Calculated properties

When an aluminum substitutional on indium in w-InN (uncharged defects, mean over crystal directions) is calculated with r²SCAN + T-matrix and Boltzmann transport (remark: this method missed its lab check), the threshold defect concentration (10% decrease in lattice thermal conductivity κ_lat, 300 K) is 7.4e+18 per cm³ and the threshold defect concentration (50% decrease in lattice thermal conductivity κ_lat, 300 K) is 1.3e+20 per cm³.

When the etch step (*Ge)(*GeH)2GeF + HF(g) + NH3(g) → (*Ge)(*GeH)GeF2 + *GeH2 + NH3(g) (HF breaking the Ge-Ge chain bond, with NH3 as the proton's relay) on slab of Ge(110) whose top-layer atoms are each capped with one H (1.36 nm² surface cell) is calculated with transition-state theory on r²SCAN+rVV10 (remark: this method missed its lab check on barriers), the log base 10 of the per-second reaction rate constant of the adsorbed species at 25 °C is -22.0, the log base 10 of the per-second reaction rate constant of the adsorbed species at 250 °C is -7.3 and the log base 10 of the per-second reaction rate constant of the adsorbed species at 600 °C is 0.5.

When tricarbonyl(trimethylenemethane)ruthenium adsorbed on amorphous MoO₃ with 4.1 OH/nm² (model of the native oxide on Mo) (supercell area 1.46 nm², p_gas = 10 Pa) is calculated with transition-state theory on r²SCAN+rVV10 (remark: not checked against measurements; one patch of a glass that a learned potential made), the log10 of the fractional coverage of physisorbed or chemisorbed intact molecules in equilibrium with the gas at 250 °C, not counting reactions is -6.8.

When AlMe3 adsorbed on amorphous Si2N2O with 1.7 NH2, 3.4 OH and 3.4 NH per nm² (molecular adsorption, coverage 0.85 nm⁻²) is calculated with r²SCAN+rVV10 (remark: one small patch, and a learned potential made the glass; the surface is metastable, as it has a lower form), the closest bonding distance of adsorbate Al to surface O is 1.96 Å and the largest Al-C bond length change, adsorbed minus free molecule is 0.032 Å.

When the reaction Si-O + H2O → Si-OH + H-O of one molecule with one Si-O bond in non-crystalline SiOₓ of composition x = 1.5 (Si₄₄O₆₆ cell) (single 1.65 Å Si-O bond singled out for a low TS, attacked Si center bearing 3 O and 1 Si, outgoing O attached to 2 Si with its other bond 121° from the one that breaks) is calculated with r²SCAN+rVV10 (remark: the glass is a bond-switching model), the calculated electronic gap of the cell at k = 0 before the gas molecule enters is 3.04 eV, the calculated Γ–Γ gap of the periodic cell at the reactant-complex geometry is 3.00 eV and the calculated Γ-point band gap of the product supercell is 2.80 eV.

When the O atom (of those within 4 Å) whose 1s level changes most at an O vacancy holding two H (charge 0) in a-InZnO (In:Zn = 1:1) is calculated with r²SCAN ΔSCF (remark: not checked against measurements; a learned potential made the glass; some sites include a lasting rearrangement of the glass), the O 1s core-level shift (CLS) averaged over 4 sites and referenced to the mean O binding energy in the defect-free film is 0.09 eV, the O 1s core-level binding energy shift relative to the O average in the defect-free film (minimum over 4 sites) is -0.17 eV, the ΔBE(O 1s) relative to the O mean in the defect-free film (max of 4 sites) is 0.42 eV and the O 1s XPS BE shift variability between sites (1 SD, n = 4) is 0.24 eV.

When an arsenic interstitial defect in rutile SnO₂ (space group P4₂/mnm) is calculated with DD-RSH-CAM (remark: a lower state may be missing; an unsure finite-size correction; the host's gap may be too wide; this method missed its lab check), the (+3/+5) charge transition level above the VBM is 2.48 eV and the (+3/+5) charge transition level below the CBM is 1.67 eV.

When polar orthorhombic (Pca21) HfO2 with Lu on 12.5% of the cation sites and Ta on 12.5% of the cation sites (stress-free, one quasi-random Hf24Lu4Ta4O64 cell, uniform polarization reversal through the tetragonal structure) is calculated with PBEsol (remark: the same calculation in r2SCAN+rVV10 missed its lab check; real films switch at far lower fields), the forward intrinsic coercive field (maximum-slope estimate from the switching path) is 15.7 MV/cm and the Ec (intrinsic, max. path slope, backward) is 16.7 MV/cm.

We ran CCSD(T)//ωB97X-D3(BJ) on gaseous Zr(NH2) (name: amidozirconium) (remark: not checked against measurements; a ground state's spin is unsure) and found that its VIE is 6.24 eV, its IP_ad is 6.23 eV and its adiabatic electron affinity (AEA) is 0.45 eV.

When an isolated pair of neutral Ca and Sn atoms (lowest electronic state found, spin-unrestricted) is calculated with scalar-relativistic r²SCAN, the net number of unpaired spins at a separation of 1.3 Å is 0.00, the net number of unpaired spins at a separation of 1.4 Å is 0.00, the net number of unpaired spins at a separation of 1.5 Å is 0.00, the net number of unpaired spins at a separation of 1.6 Å is 0.00, the net number of unpaired spins at a separation of 1.8 Å is 0.00 and the net number of unpaired spins at a separation of 2 Å is 2.

When Nᵢ migration in diamond cubic Si (path: the lowest for long-range travel, charge -1) is calculated with HSE06 (remark: the same calculation in r2SCAN missed its lab check), the migration volume (positive if pressure raises the barrier) is -8.2 Å^3, the lowest slope of migration energy vs. tensile biaxial strain in the (001) plane among hop orientations is -44 meV/%, the strain derivative of the migration barrier for biaxial strain in the (001) plane (tensile positive), maximum over orientations is 279 meV/%, the minimum strain derivative of the migration barrier over orientations, uniaxial stress along [110] (tensile strain positive) is -21 meV/% and the upper limit over orientations of the slope of hopping barrier versus tensile strain, uniaxial loading along [110] is 207 meV/%.

When the reaction CH3NH* → CH3N* + H* on Si-terminated NiSi2(111) is calculated with r²SCAN+rVV10//rev-vdW-DF2 (remark: the same calculation in rev-vdW-DF2 missed its lab check), the reaction barrier measured from the adsorbed reactant is 1.78 eV.

When a Ga atom (bonded to 4 O; 3.25 Å from the defect) at an O vacancy holding one H (charge -1; as H on metal; the missing O was bonded to 1 In and 3 Zn; nearest metals Zn at 1.7 Å, Zn at 1.9 Å, Zn at 2.6 Å, In at 3.1 Å and Ga at 3.3 Å) in amorphous InGaZnO4 is calculated with LAK on r²SCAN geometries (remark: such values missed their lab check; a learned potential made the glass; metals trap two of the electrons, and in HSE06 such forms are almost never as stable as charge +1), the nuclear quadrupole coupling constant C_Q of ⁷¹Ga is 29.2 MHz.

We ran r²SCAN on Co on Ti's site in cubic SrTiO3 (space group Pm-3m) and found that its nearest-neighbour Co–O distance, charge state +2 is 1.81 Å, its Co displacement from the ideal lattice site, charge state +2 is 0.00 Å, its nearest-neighbour Co–O distance, charge state -1 is 1.94 Å, its Co displacement from the ideal lattice site, charge state -1 is 0.00 Å, its nearest-neighbour Co–O distance, charge state -2 is 2.01 Å and its Co displacement from the ideal lattice site, charge state -2 is 0.00 Å.

When gaseous Pd(OAc)2 (name: bis(acetato)palladium) is calculated with binary-encounter-Bethe (BEB) theory on Hartree-Fock orbitals with an ωB97M-V threshold (remark: not checked against measurements; Hartree-Fock's electronic state may differ from DFT's), the total electron impact ionisation cross-section at 70 eV is 17.7 Å², the total electron impact ionisation cross-section at 100 eV is 18.1 Å², the total electron impact ionisation cross-section at 200 eV is 15.6 Å², the total electron impact ionisation cross-section at 500 eV is 9.73 Å² and the total electron impact ionisation cross-section at 1000 eV is 6.06 Å².

We ran r²SCAN with half a core hole on an O atom (neighbours Zn at 2.04 Å (which has 4 O), In at 2.16 Å (5 O), In at 2.25 Å (5 O), In at 2.27 Å (6 O); 2.88 Å from the defect) at an O vacancy (charge 0; the missing O was bonded to 2 In and 2 Ga; nearest metals Ga at 1.5 Å, Ga at 1.9 Å, In at 2.4 Å, In at 2.5 Å and Zn at 3.5 Å) in amorphous indium gallium zinc oxide with an atomic ratio of In:Ga:Zn = 4:2:3 (remark: such values missed their lab check; a learned potential made the glass; it may ionize in a larger cell) and found that its ΔE_onset (O K-edge XAS, relative to the same atom without the defect) is -0.24 eV and its O K-edge absorption centroid shift relative to the same atom without the defect is -0.21 eV.

We ran r²SCAN on Fe on Mo's site at the top of the slip by 1/2[11-1] on (112) in Mo (space group Im-3m) and found that its magnetic moment of Fe at the site nearest the fault plane is 2.69 Bohr magnetons and its local magnetic moment on Fe in the bulk-like region away from the fault is 2.88 Bohr magnetons.

When an O atom (bonded to 2 In and 1 Ga; 3.98 Å from the defect) at interstitial H (charge +1; as a hydroxyl; nearest metals Ga at 2.4 Å, In at 2.5 Å, Ga at 2.6 Å, In at 2.7 Å and Ga at 2.8 Å) in a-InGaO (In:Ga = 1:2) is calculated with r²SCAN (remark: such values missed their lab check; a learned potential made the glass), the ¹⁷O quadrupole coupling C_Q (eQV_zz/h) is 5.39 MHz and the electric field gradient asymmetry parameter is 0.21.

When the F_O defect in a-In-Zn-O (In/Zn = 5/1) (O site originally coordinated by two Zn (1.97, 2.01 Å) and two In (2.16, 2.18 Å), Fermi level at the CBM, relative to ½F₂ and ½O₂) is calculated with HSE06 (remark: a learned potential made the glass; not checked against measurements; one site in one model), the E_f (q = +1) is -1.43 eV and the E_f (q = -1) is 1.15 eV.

When interstitial C in beta-Ga2O3 (space group C2/m) is calculated with DD-RSH-CAM (remark: a further charge may be stable; a lower state may be missing; this method missed its lab check), the highest stable charge state is 4 e and the lower end of the stable charge-state range is 0.00 e.

When HCl adsorbed on the clean InAs(110) surface (molecular adsorption, coverage 0.64 nm⁻²) is calculated with RPBE-D3//r²SCAN+rVV10 (remark: the same calculation in r2SCAN+rVV10 missed its lab check), the E_slab+ads − E_slab − E_ads,free is -0.44 eV.

When the reaction C2H5O* + H2 → EtOH + H* at a full inhibitor layer of ethanol (bound by EtOH + OH* → C2H5O* + H2O; 5.4 per nm²) on amorphous Al₂O₃ with 7.2 OH/nm² (supercell area 1.11 nm², p_gas = 10 Pa) is calculated with transition-state theory on rev-vdW-DF2//r²SCAN+rVV10 (remark: r2SCAN+rVV10 missed its lab check on layers' densities and losses; one patch of a glass that a learned potential made; the reference surface relaxed to a lower form; the slab has a lower form), the activation energy for reaction out of the adsorbed state from the Arrhenius equation at 250 °C is 1.40 eV, the log k (base 10, k in s⁻¹) for the surface reaction from the adsorbed state at 250 °C is -2.1, the log10 of the rate constant of the reverse reaction in s⁻¹ at 250 °C is 12.6, the Ea,des of the gaseous product at 250 °C (Arrhenius) is 0.58 eV, the base-10 logarithm of the product desorption rate constant in s⁻¹ at 250 °C is 12.5 and the log10 of the probability of reaction per gas-surface collision at 250 °C is -16.9.

We ran LDA on r²SCAN geometries on slip by 1/2[11̄0] on the (110) plane in Ag (space group Fm3̄m) (remark: not checked against measurements) and found that its γus (normal relaxation only) is 544 mJ/m².

When a free-standing (001) film of 10 cation layers cut from rutile (P42/mnm) TiO2 (2×2 cell, with 4 × (O replaced by NH) on each face per 84 Å² cell) is calculated with r²SCAN+rVV10 (remark: not checked against measurements), the cation interlayer distance d_1,2, counted from the surface and averaged over the two sides of the slab is 1.152 Å, the cation interlayer distance d_2,3, counted from the surface and averaged over the two sides of the slab is 1.643 Å, the cation interlayer distance d_3,4, counted from the surface and averaged over the two sides of the slab is 1.378 Å, the cation interlayer distance d_4,5, counted from the surface and averaged over the two sides of the slab is 1.579 Å and the cation interlayer distance d_5,6, counted from the surface and averaged over the two sides of the slab is 1.400 Å.